Calculated properties

trigonal Pt₂Al₃ [P3̄m1, no. 164], C at a vacancy of Pt near Pt on Al's site, replacing a single Al atom at Wyckoff position 2d by GGA-PBEsol (remark: not checked against measurements) -> formation energy relative to that of off-center C on Al's site, at the 2d Al site -0.54 eV